DFT results

Mg2ZnO3 in P-3m1, +0.75% biaxial strain in the (0001) plane by PBEsol → energy difference ΔE with respect to the unstrained lattice 1.082 meV atom⁻¹, mean biaxial stress (tension positive) 2.706 GPa
wurtzite GaN in P6_3mc, #186, applied [0001]–[11-20] shear of +3.6% by PET-OMAD-S (machine-learned potential) → energy difference ΔE with respect to the unstrained lattice 4.033 meV atom⁻¹, shear stress 3.105 GPa